DFT results

B2(ads) on CoAl(110) with Al/Co termination | RPBE//rev-vdW-DF2 (remark: the same calculation in rev-vdW-DF2 missed its lab check; the surface itself rearranges) | formation energy relative to BH3(g) and H2(g): -0.37 eV
gas-phase reaction [Be(OH)2]2 → 2 Be(OH)2 | a collision-limit estimate on CCSD(T)//PBE0-D3(BJ) (remark: not checked against measurements) | upper bound on log10(k∞/s⁻¹) at 200 °C: -5.2 | upper bound on log10(k∞/s⁻¹) at 300 °C: -0.9 | upper bound on log10(k∞/s⁻¹) at 400 °C: 2.0
In-Ga-Zn oxide (amorphous, 1:3:2 metal atomic ratio), Ga atom (bonded to 4 O; 3.97 Å from the defect) at an O vacancy holding one H (charge +1; as H on metal; the missing O was bonded to 2 Ga and 1 Zn; nearest metals Ga at 1.7 Å, Zn at 1.9 Å, Ga at 2.1 Å, Ga at 2.9 Å and In at 3.5 Å) | DFT-r2SCAN (remark: not checked against measurements; a learned potential made the glass; without the cell's charged background, about 0.2 eV higher per unit of positive charge; with the core hole its sign may differ) | initial-state Ga 1s core-level binding energy shift relative to the Ga average in the defect-free film: -0.20 eV | initial-state ΔBE(Ga 1s) vs. the same atom without the defect: -0.10 eV
reaction Al(Me-amd)(CH3)* → Al(Me-amd)* + CH3* on Ru(10-15), Me-amd: N,N'-dimethylacetamidinate | harmonic transition-state theory on rev-vdW-DF2 (remark: this method missed its lab check on barriers) | log₁₀ of the forward rate constant kf (s⁻¹) at 200 °C: 12.6 | log₁₀ of the forward rate constant kf (s⁻¹) at 300 °C: 12.6 | log₁₀ of the forward rate constant kf (s⁻¹) at 400 °C: 12.6 | log10(k_rev/s⁻¹) at 300 °C, per site at unit coverages: 8.6
gas-phase reaction Nb(NtBu)(OiPr)3 → Nb(NtBu)(OH)(OiPr)2 + propene | ωB97M(2)//PBE0-D3(BJ) (remark: not checked against measurements) | one-step activation enthalpy at 298 K: 261.3 kJ mol⁻¹
the aqueous cleavage of the Si-N bond of Si(NH2)2F-NHSiH3 (a cluster model of silicon nitride) by acetic acid, 3 further explicit waters, etchant at 1 mol/L, associative path | ωB97M-V/SMD//B3LYP-D4 (remark: this method missed its lab check; probably overstates the barrier, as another protonated group would leave first; ωB97M-V's Si-N barriers are far below those from measured etch rates) | gas-phase electronic energy term in the Gibbs free energy barrier ΔG‡ at 25 °C: 53.8 kJ mol⁻¹ | continuum solvation contribution to the Gibbs energy of activation at 25 °C: 1.6 kJ mol⁻¹ | ΔZPE‡ at 25 °C: -9.2 kJ mol⁻¹ | thermal enthalpy term ΔH‡_therm of the Gibbs energy of activation at 25 °C: 0.4 kJ mol⁻¹ | entropic component of the activation free energy (−TΔS, 25 °C): -1.0 kJ mol⁻¹
reaction of adsorbed N,N'-dimethylacetamidinate with adsorbed CH3CH2OH to give adsorbed N,N'-dimethylacetamidine and adsorbed CH3CH2O on Rh(111), HMe-amd: N,N'-dimethylacetamidine, Me-amd: N,N'-dimethylacetamidinate | harmonic transition-state theory on rev-vdW-DF2 (remark: this method missed its lab check on barriers) | log10 of the forward rate constant in s⁻¹ at 200 °C, per site at unit coverages: 9.8 | log10 of the forward rate constant in s⁻¹ at 300 °C, per site at unit coverages: 9.9 | log10 of the forward rate constant in s⁻¹ at 400 °C, per site at unit coverages: 9.9 | log10(k_rev/s⁻¹) at 300 °C, per site at unit coverages: 10.6
ZrO2 (polar orthorhombic, No. 29) doped with Ge and Ti on 3.12% and 3.12% of the cation sites respectively, zero stress, one Zr30GeTiO64 special quasirandom structure (SQS) | r2SCAN+rVV10 | mass per unit volume: 5.966 g cm⁻³ | effective polar optical phonon frequency: 291 1/cm
Cl on O's site in amorphous In-Zn oxide (In:Zn = 5:1), at an O site originally bonded to Zn at 2.04 Å, In at 2.27 Å, In at 2.32 Å, In at 2.43 Å, In at 2.53 Å | DD-PBE0 (remark: a learned potential made the glass; not checked against measurements; one site in one model) | energy of reaction of ½Cl2 with the oxygen vacancy of charge +2 to give a filled site of charge +1 (Fermi level at the bottom of the conduction band, negative if energetically favourable): -1.67 eV
SrNiIn4 in Cmcm, r2SCAN structure, axes a < c < b | HSE06 + Boltzmann transport with a constant mean free path (remark: the same calculation in r2SCAN missed its lab check) | single-band carrier concentration at 295 K from the absolute value of the mean RH: 10.6 ×10²² cm⁻³ | Hall mobility at 295 K divided by the mean free path in nm: 0.357 cm²/(V s)
In-Ga-Zn oxide (amorphous, 1:1:4 metal atomic ratio), Zn atom (neighbours O at 1.94, 1.96 and 2.09 Å; H at 1.75 Å; nearest metal In at 3.02 Å; 1.75 Å from the defect) at an O vacancy holding one H (charge +1; as H on metal; the missing O was bonded to 1 In and 2 Zn; nearest metals Zn at 1.8 Å, In at 2.0 Å, Zn at 3.0 Å, Zn at 3.1 Å and Ga at 3.1 Å) | LAK on r2SCAN geometries (remark: such values missed their lab check; a learned potential made the glass) | ⁶⁷Zn NQCC (C_Q): -17.9 MHz | quadrupolar asymmetry parameter ηQ: 0.63
zincblende gallium monoarsenide, H–H complex (H_i–H_i), charge 0, atom: As with 4 Ga at 2.45 to 2.48 Å, 2.8 Å from the defect | DFT-r2SCAN | As Bader charge q (ground state): -0.66 e | shift in the QTAIM atomic charge of As from its value in the defect-free crystal: 0.01 e
fourth transition state in the aqueous cleavage of the Si-N bond of Si(NH2)3-NHSiF3 (a cluster model of silicon nitride) by HF, 3 further explicit waters, etchant at 1 mol/L, associative path; at this point: Si-N breaks | B3LYP-D4/C-PCM | Si-N bond distance (bond to the leaving group): 3.008 Å | imaginary frequency magnitude: 52 1/cm
tungsten monocarbide in #187, neutral vacant C site (Va_C), rich limits from the elemental reference phases or the onset of spontaneous vacancy formation, neglecting secondary compound phases | optB86b-vdW on r2SCAN geometries (remark: not checked against measurements) | energy of formation at W-rich chemical potentials: 2.16 eV | energy of formation at C-rich chemical potentials: 2.65 eV
a-GaZnO (Ga:Zn = 1:1), Ga atom (neighbours O at 1.83, 1.83, 1.85 and 1.85 Å; nearest metal Ga at 3.04 Å; 4.7 Å from the defect) at an O vacancy holding one H (charge 0; as H on metal; the missing O was bonded to 2 Ga and 1 Zn; nearest metals Ga at 1.6 Å, Ga at 2.0 Å, Zn at 2.2 Å, Ga at 3.3 Å and Ga at 3.5 Å) | DFT-r2SCAN (remark: a learned potential made the glass; it may ionize in a larger cell; this form is never the stable one in HSE06) | Ns↑ − Ns↓ in the atom's PAW sphere: 0.005 electrons | spin-up minus spin-down p occupancy of the atom's PAW sphere: 0.002 electrons | d-orbital spin population in the atom's PAW sphere: 0.001 electrons
polar orthorhombic (Pca21) HfO2, (101) film at -3% biaxial strain, single domain, axis 1 the long one and 3 along the polarization as counted from fluorite | DFT (LDA) (remark: not checked against measurements) | elastic tensor component C11: 485 GPa | elastic tensor component C22: 404 GPa | elastic tensor component C33: 403 GPa | elastic tensor component C23: 150 GPa | elastic tensor component C13: 162 GPa | elastic tensor component C12: 221 GPa
gas-phase dissociation FeCp(SiH3)(CO) → FeCp(CO) + SiH3 | B2GP-PLYP-D3(BJ)//ωB97X-D3(BJ) (remark: not checked against measurements; spin-contaminated) | BDE(0 K): 2.61 eV
formation of the ReCl3⁺/O⁻ ion pair in electron collisions with free ReOCl3 molecules | CCSD(T)//ωB97X-D3(BJ) (remark: not checked against measurements; some of this molecule's thresholds have a large triples correction) | Eth (thermochemical, 0 K): 13.20 eV
AlN(0001) with 75% NH2 and 25% NH3 on the top-layer Al sites, F atom (no bond to the surface; accepting 3 H bonds from N) of reacted XeF2 (split into Xe (with no bond to the surface), F (with no bond to the surface) and F (on Al)), adsorbed at a surface density of 1.00 × 10¹⁴ per cm² | r2SCAN ΔSCF on r2SCAN+rVV10 geometries (remark: not checked against measurements; the slab has an unscreened polarization field; other products may be lower) | F 1s core-level shift (CLS) from the line of F bound to Xe in gas-phase XeF2: -5.18 eV | F 1s binding-energy shift excluding final-state relaxation, relative to F bound to Xe in gaseous XeF2: -4.39 eV | final-state term of ΔBE(F 1s) vs. gas-phase XeF2 (reference F bonded to Xe): -0.79 eV
HexSH adsorbed on Si0.5Ge0.5(100)-(2×1), with one H on each dimer atom, molecular adsorption, coverage 0.82 nm⁻² | ωB97M-V//r2SCAN+rVV10 (remark: not checked against measurements; one random arrangement of the alloy) | E_slab+ads − E_slab − E_ads,free: -0.62 eV
Si(001)(2×1)-H, band of the bend of GeH bonded to Ge and two Si (4 modes per cell) at the reacting site after the step H* + H* → H2(g) (with one atom from each of two neighbouring top atoms that aren't dimerised (GeH-H and GeH-H); each site atom also has an outer H), cell covering 2.4 square nanometres | r2SCAN+rVV10 (remark: the product may have lower forms) | intensity-weighted band center in the harmonic approximation: 569 1/cm | ν̃_harm with H replaced by ²H: 406 1/cm
wurtzite zinc monoxide in #186, substitutional Ru impurity at the Zn site (Ru_Zn), +3 charge state, S = 1/2, symmetry close to Cs | DFT-HSE06 | total spin-up minus spin-down population of the O atoms: 0.26 electrons | total spin-up minus spin-down population of the Ru atoms: 0.72 electrons | total spin-up minus spin-down population of the Zn atoms: 0.02 electrons
tungsten silicide in #139, freestanding 0.68-nm-thick (110)-oriented thin film, 3 monolayers, 300 K, transport along [1-10] | DFT-r2SCAN (remark: not checked against measurements) | width-normalized ballistic conductance at ΔEF = -0.2 eV: 8.48 G₀/nm | width-normalized ballistic conductance at ΔEF = -0.1 eV: 8.16 G₀/nm | width-normalized ballistic conductance at ΔEF = +0.1 eV: 5.10 G₀/nm | width-normalized ballistic conductance at ΔEF = +0.2 eV: 4.03 G₀/nm
Pb atom occupying the B lattice site of a freestanding h-BN single layer | rev-vdW-DF2 (remark: depends on the cell's size; a lower bound, as the guest's own compounds aren't counted; not checked against measurements) | formation energy at q = 0 under boron-rich conditions with face-centered cubic lead as the Pb source: 6.66 eV | formation energy at q = 0 under nitrogen-rich conditions with face-centered cubic lead as the Pb source: 4.11 eV